Computed values

Q: What does DFT (PBEsol) give for (Sc, Nb) co-doped SrZrO3 perovskite (1 Sc and 1 Nb on Zr sites per 8 f.u.) (most stable configuration found, fully relaxed, P-1 symmetry, pseudocubic a ≤ b ≤ c) (remark: not checked against measurements)?
A: The a-axis length is 4.067 Å, the cell parameter along the b axis is 4.073 Å, the lattice constant c is 4.075 Å, the volume per formula unit is 67.49 Å3, the avg. ∠M–X–M (X = anion linking MX₆ octahedra) is 156.1 deg and the largest absolute difference between a cell angle and 90° is 0.5 deg.

Task: estimate the r²SCAN + T-matrix and Boltzmann transport result for a tungsten substitutional (W_Si) in diamond cubic silicon (net charge -1, 1 unpaired e⁻, 1E20 defects/cc, free-carrier scattering omitted) (remark: this method missed its lab check on dopants that give free carriers; leaves out scattering by the defect's spin or reorientation; sensitive to a small gap between the defect's levels).
Answer: phonon thermal conductivity at 300 K with mean free paths limited to 20 nm by boundary scattering 12.6 W/mK, phonon thermal conductivity at 300 K with mean free paths limited to 100 nm by boundary scattering 22.6 W/mK and phonon thermal conductivity at 300 K with mean free paths limited to 1000 nm by boundary scattering 31.6 W/mK

Task: estimate the r²SCAN + Landauer transport result for P substituting for Al at the Σ5 (210)[001] symmetric tilt grain boundary in CsCl-type NiAl (2.73 solute atoms per nm²) (remark: this method missed its lab check on pure metals' clean boundaries; may not be converged).
Answer: RA_doped − RA_clean 0.030 fΩ m², Sharvin-corrected specific resistance 0.847 fΩ m², average reflection probability R 46.3 % and specific Landauer conductance (per unit area) 0.5463 ×10¹⁵ S/m²

Q: What does rev-vdW-DF2 give for the reaction SiH3Br* → SiH3* + Br* on Mo/Si-terminated tetragonal MoSi2(110) (remark: this method missed its lab check; it probably has a faster way to split)?
A: The forward activation barrier from the adsorbed reactant is 0.08 eV and the apparent activation barrier, referenced to the gas-phase reactant is -1.71 eV.